Crystal & Space group & Case & Theory & Remark & Result \\
\hline
Cu1 Fe5 Ni6 & Cmmm, #65 & - & DFT (r2SCAN) & - & density of states within about 0.4 eV of the Fermi level 0.617 states/eV per atom; spin polarisation near the Fermi level -56.20 %; largest spin moment on one atom 3.120 μB \\
magnesium germanide & P31m, #157 & Pb-on-Mg substitution (Pb$_{Mg}$) (4-fold site), on 1 of 18 sublattice sites & DFT (LDA) & - & density of states within about 0.4 eV of the Fermi level 0.288 states/eV per atom \\
Mo1 Ta7 & C2/m, #12 & Nb-on-Ta substitution (Nb$_{Ta}$) (next to 8 Ta), on 1 of 28 sublattice sites & rev-vdW-DF2 & - & density of states within about 0.4 eV of the Fermi level 1.203 states/eV per atom \\
NbSe2 & P63/mmc & Bi substituting for Nb (site 2 of 2), 1 in 12 & GFN1-xTB (tight binding) & doubtful: it relaxed to a cell whose proportions differ from the given one's by over 8% & density of states within about 0.4 eV of the Fermi level 1.040 states/eV per atom \\